r2SCAN+U run on LaMn2O5 (Pbam) finished: mean Bader atomic volume of lanthanum = 17.4 Å³, mean Bader atomic volume of manganese = 8.0 Å³, mean Bader atomic volume of oxygen = 12.6 Å³
r2SCAN meta-GGA run on La5O4(TeO3)2Br3 (#12) finished: mean Bader atomic volume of lanthanum = 19.2 Å³, mean Bader atomic volume of tellurium = 19.5 Å³, mean Bader atomic volume of bromine = 37.8 Å³, mean Bader atomic volume of oxygen = 14.7 Å³
r2SCAN+rVV10 run on PdNF (#2) finished: mean Bader atomic volume of palladium = 16.4 Å³, mean Bader atomic volume of nitrogen = 10.9 Å³, mean Bader atomic volume of fluorine = 13.5 Å³
r2SCAN meta-GGA run on intermetallic AgZn5Al (#15) finished: mean Bader atomic volume of silver = 19.4 Å³, mean Bader atomic volume of zinc = 15.4 Å³, mean Bader atomic volume of aluminum = 13.6 Å³
r2SCAN+rVV10 run on rubidium cerium dysprosium sulfide (Rb4CeDy3S8) (#166) finished: mean Bader atomic volume of rubidium = 27.3 Å³, mean Bader atomic volume of cerium = 20.2 Å³, mean Bader atomic volume of dysprosium = 16.0 Å³, mean Bader atomic volume of sulfur = 32.9 Å³
r2SCAN+rVV10 run on strontium nickel silicide (Sr2NiSi) (#160) finished: mean Bader atomic volume of strontium = 35.3 Å³, mean Bader atomic volume of nickel = 22.2 Å³, mean Bader atomic volume of silicon = 27.3 Å³
r2SCAN+rVV10 run on FrGeAt3 (#160) finished: mean Bader atomic volume of francium = 47.7 Å³, mean Bader atomic volume of germanium = 21.2 Å³, mean Bader atomic volume of astatine = 53.1 Å³
r2SCAN meta-GGA run on Ba2ZnGa3 (Fmmm) finished: mean Bader atomic volume of barium = 30.2 Å³, mean Bader atomic volume of zinc = 25.5 Å³, mean Bader atomic volume of gallium = 28.8 Å³